When the recoil ejection of WCl from the surface of clean W(110) surface after addition of 10.6 Cl/nm² (0.85 nm² cell, 0 K, one simulation of a 10.86 eV kick along the outward normal to the whole WCl unit, which is anchored by 10 W-W bonds and whose W sits 2.38 Å below the top atom) is calculated with r2SCAN molecular dynamics, the magnetic moment within the WCl's atomic spheres (at 181.91 fs) is 2.73 μB, the magnetic moment within the WCl's atomic spheres (at 217.63 fs) is 3.30 μB, the magnetic moment within the WCl's atomic spheres (at 257.82 fs) is 3.51 μB and the magnetic moment within the WCl's atomic spheres (at 311.41 fs) is 3.66 μB.